Calculated properties

Compound & Space group & Case & Method & Remark & Result \\
\hline
mercury(II) iodide nitrate & Pnma & - & r2SCAN+rVV10 & without LO-TO splitting & highest optical phonon frequency at Γ 1381 1/cm \\
CaP$_{7}$ & P2$_{1}$/c & CB electrons & r2SCAN with spin–orbit coupling & The undoped crystal's own electrons and holes change the coefficient by 10 μV/K or more up to 10¹⁸ per cm³ at 900 K, and the second set's often at heavier doping and lower temperature too. Those values hang on the gap, and on giving electrons and holes the same relaxation time. r2SCAN usually makes a gap too narrow. HSE06 gives these bands a gap of 1.62 eV & thermopower at 900 K for a doping level of 1e+18 cm⁻³ -648 uV/K; thermopower at 900 K for a doping level of 1e+19 cm⁻³ -476 uV/K; thermopower at 900 K for a doping level of 1e+20 cm⁻³ -283 uV/K; thermopower at 900 K for a doping level of 1e+21 cm⁻³ -116 uV/K \\
Sc$_{2}$In$_{4}$O$_{9}$ & P$\bar{3}$c1 & - & DFT (r2SCAN) & - & Sc c-axis RMS displacement at 298 K 0.067 Å; rms vibrational amplitude of scandium in a direction perpendicular to c at 298 K 0.065 Å; In c-axis RMS displacement at 298 K 0.067 Å; rms vibrational amplitude of indium in a direction perpendicular to c at 298 K 0.062 Å; O c-axis RMS displacement at 298 K 0.079 Å; rms vibrational amplitude of oxygen in a direction perpendicular to c at 298 K 0.073 Å \\
Zr5Sn3B & P63/mcm & - & DFT (r2SCAN) & - & Drude plasma frequency 2.7 eV; rms Fermi velocity 0.34 ×10⁶ m/s; N_↑(E$_{F}$) + N_↓(E$_{F}$) 0.50 per eV per atom; electron-phonon coupling parameter λ$_{ep}$ 0.35; transport electron-phonon coupling constant 0.37; phonon energy at 50% of the integrated transport EPC strength λ$_{tr}$ 16 meV \\